First-principles data

DFT-PBEsol gives the neutral Ge vacancy in Mn4GaGe3 (#146) (32-atom cell, μ_i = μ_i(pure element)) a formation energy of 2.66 eV.

WC predicts that GaBiO4 (#65) has a theoretical band gap of 0.00 eV.

optB86b-vdW predicts that a neutral Y-on-Sc antisite (site 4 of 5) in YSc5AlN7 (#8) (28-atom cell, μ_i = μ_i(pure element)) (remark: doubtful: it includes the strain energy of another functional's geometry) has a formation energy of 0.83 eV.

r2SCAN+rVV10 gives a neutral Co-on-Al antisite (site 1 of 7) in CoAl3 (#2) (cell size N_atoms = 32) a density of states within about 0.4 eV of the Fermi level of 0.312 states/eV per atom, a spin polarisation near the Fermi level of -9.03 %, a net spin moment of the cell of 2.981 μB and a largest spin moment on one atom of 1.656 μB.

PBEsol+D3 predicts that the neutral Cu vacancy in SrLaCuSe3 (#2) (36-atom cell, μ_i = μ_i(pure element)) (remark: doubtful: it includes the strain energy of another functional's geometry) has a formation energy of 0.64 eV.

DFT (LDA) predicts that substitutional N on the O site (next to 2 H) in H2FePO5 (#15) (10% N-doped) (remark: not the ground state) has a net spin moment of the cell of 9 μB and a largest spin moment on one atom of 3.924 μB.

DFT-PBEsol predicts that the La8AgCu2(110) surface (#12) (thickness t = 14.9 Å) has a surface energy of 0.97 J/m2.

DFT-r2SCAN gives a neutral In-on-Ga antisite in InGaF6 (#163) (cell size N_atoms = 48) a mean outward shift of the defect site's first shell of neighbours of 0.171 Å and a largest shift of a host atom of 0.180 Å.